a free-standing (101) film of 6 cation layers cut from anatase (I41/amd) TiO2, 2×1 cell, bare, doped with 2 Lu for Ti and 1 O vacancy per 39 Å² cell, dopants in the outermost cation layer by r²SCAN+rVV10 (remark: not checked against measurements) → average effective coordination number (ECN) of lutetium atoms 4.65, average bond length d_avg at the Lu site 2.156 Å, average Bader charge of Lu 2.12 e, minimum distance between lutetium atoms 3.66 Å, minimum distance between Lu and the oxygen vacancy 0.82 Å, mean change in the vectors of bonds distant from the dopant sites 0.02 Å